Formula & Space group & System & Theory & Calculated electronic band gap [eV] \\
\hline
CuRh$_{4}$ & I4/mmm & - & PBEsol & 0.00 \\
Sn$_{2}$Au$_{2}$Ca & C2/m & - & HSE12s & 0.00 \\
Hf$_{2}$SiGeO$_{8}$ & I$\bar{4}$m2 & 1 + 1 superlattice & PBE0 & 7.70 \\
Pt$_{3}$SrC & P4mm & - & HSE06 & 0.00 \\